Calculated properties

## Sr₂ZnUS₅ (space group #36)
r2SCAN shifted to the HSE06 gap results
direct absorption at 589 nm: 0.00 per μm
efficiency of an ideal solar cell 0.5 μm thick by direct absorption: 16.0 %

## Y₂SiBr₂ (space group #166)
r2SCAN+rVV10 shifted to the HSE06 gap results
direct absorption at 589 nm: 35 per μm

## ordered RbSe₀.₅S₁.₅ (space group #15)
r2SCAN+rVV10 shifted to the HSE06 gap results
direct absorption at 589 nm: 29 per μm

## C32H32N2O2 (space group P-1)
r2SCAN+rVV10 shifted to the HSE06 gap results
direct absorption at 589 nm: 16 per μm

## Re₂O₃(PO₄)₂ (space group #62)
r2SCAN shifted to the HSE06 gap results
direct absorption at 589 nm: 3.3 per μm

## RbNpS₂ (space group #166)
r2SCAN+rVV10 shifted to the HSE06 gap results
direct absorption at 589 nm: 17 per μm

## Na₃Ir₂O₆ (space group #148)
r2SCAN shifted to the HSE06 gap results
direct absorption at 589 nm: 34 per μm

## FeN (iron mononitride) (space group #59)
r2SCAN shifted to the HSE06 gap results
direct absorption at 589 nm: 7.7 per μm

## CaIrAsO₆ (space group #163)
r2SCAN shifted to the HSE06 gap results
direct absorption at 589 nm: 27 per μm

## Cs2US4 (space group I4/mmm)
r2SCAN+rVV10 shifted to the HSE06 gap results
direct absorption at 589 nm: 19 per μm

## CsKPdH₂ (space group #107)
r2SCAN shifted to the HSE06 gap results
direct absorption at 589 nm: 7.5 per μm

## K₃HfS₃ (space group #12)
r2SCAN+rVV10 shifted to the HSE06 gap results
direct absorption at 589 nm: 4.3 per μm

## BaGaAs (space group #8)
r2SCAN+rVV10 shifted to the HSE06 gap results
direct absorption at 589 nm: 37 per μm

## Sr₆Ir₅O₁₅ (space group #155)
r2SCAN shifted to the HSE06 gap results
direct absorption at 589 nm: 56 per μm

## ordered ZrI₁.₅Cl₁.₅ (space group #189)
r2SCAN+rVV10 shifted to the HSE06 gap results
direct absorption at 589 nm: 19 per μm

## C₁₂H₅N₅O₂S₆ (space group #2)
r2SCAN+rVV10 shifted to the HSE06 gap results
direct absorption at 589 nm: 3.5 per μm